formula & space group & expt. & functional & formation enthalpy [eV per atom] \\
\hline
Zr3SBr7 & P3m1 & - & r²SCAN+rVV10 & -1.6 \\
CoMgKCl5 & C2/c & - & r²SCAN+U+rVV10 & -1.8 \\
C17H16O2 & P-1 & - & r²SCAN+rVV10 & -0.1 \\
KGeO5P & Pna21 & - & r2SCAN & -2.2 \\
Pa2MnSeS4 & C2/m & - & r2SCAN & -1.6 \\
PuBr2 & P63mc & - & r²SCAN+rVV10 & -1.8 \\
Hg6Cr2O9 & P212121 & - & r²SCAN+U & -1.0 \\
Pu2TlO2 & I4/mmm & - & r2SCAN & -2.4 \\
cubic Mn-I boracite (Mn3B7O13I) & - & - & r²SCAN+U & -2.5 \\
Li3Rh2Al4 & P-3m1 & - & r2SCAN & -0.6 \\
hexagonal NbSi2 & - & formation enthalpy -138 kJ/mol (298 K) & r2SCAN & -0.5 \\
ZnNi3Mg2 & R-3m & - & r2SCAN & -0.2 \\
ZrK4S4 & P-1 & - & r²SCAN+rVV10 & -1.6 \\
Al7InLa8O24 & Pm-3m & - & r2SCAN & -3.5 \\
HfCuAl & Imm2 & - & r2SCAN & -0.4 \\
Rh4BiSb12 & Im-3 & - & r2SCAN & -0.3 \\
Ir5NbTi6 & Immm & - & r2SCAN & -0.9 \\
Fe15Ir & Pm-3m & - & r2SCAN & 0.0 \\
Ga6CoSr2 & C2/m & - & r2SCAN & -0.3 \\
CuZnNiF6 & P42nm & - & r²SCAN+U & -2.2 \\
Hg2PbRb2Se4 & C2/m & - & r²SCAN+rVV10 & -0.8 \\
SnGaCa & P63/mmc & - & r2SCAN & -0.6 \\
Rh2Pd3Pt2 & P-1 & - & r2SCAN & 0.0 \\
Zr3CSb & Cmcm & - & r2SCAN & -0.9 \\